{"formula": "sublimation 1/2 Ti2(iPr-amd)2Cl6(s) → TiC8Cl3H17N2(g)", "case": "molecular solid crystallizing in P21/c, primitive cell containing 2 formula units", "xc": "rev-vdW-DF2", "remark": "this method missed its lab check on differences between like compounds; probably too high, as the crystal has no thermal expansion or disorder", "entropy of sublimation at 298 K and 1 bar [J/(mol K)]": 243}